1. orthorhombic MgCd$_7$Te$_8$ (Fmm2, #42), neutral missing tellurium atom (v$_{Te}$) (site 3 of 4), 32-atom cell, from the pure elements: DFT-LDA (remark: doubtful: it includes the strain energy of another functional's geometry) defect formation enthalpy ΔH$_f$ 3.03 eV